We ran DFT-r2SCAN on BaSrPBr [R3m] and found that its density is 4.010 g/cm³, its mean distance to the nearest neighbour is 3.138 Å, its lattice constant a is 4.504 Å, its lattice constant c is 23.74 Å and its mean distance from the P site to its 6 nearest neighbours is 3.078 Å.

We ran DFT-r2SCAN on LaLu<sub>3</sub>Te<sub>4</sub>F<sub>4</sub> [Imm2] and found that its formation energy is -2.75 eV per atom.

We ran DFT-r2SCAN on Al<sub>4</sub>GaP<sub>4</sub>As [Imm2] and found that its volume is 20.9 Å³ per atom.

We ran PET-OMAD-S (machine-learned potential) on InGa<sub>2</sub>AlAs<sub>4</sub> (indium gallium aluminum arsenide) [Pmm2] ((001) plane strained biaxially by -0.8%) and found that its energy relative to the unstrained cell is 0.849 meV/atom and its mean in-plane stress, positive in tension is -0.709 GPa.